Calculated properties

- a-SiN:H with 20 at.% H (Si44N62H26 model), one triplet O2 molecule, at one cell's lowest site, centred 2.13 Å from the nearest atom of the undisturbed glass, closest contact O to H 2.15 Å: rev-vdW-DF2 on r2SCAN+rVV10 geometries (remark: not checked against measurements; the glass is a bond-switching model; the search can miss sites where the gas takes an electron or reacts) E_sol (vs. free gas, < 0 if bound) 0.26 eV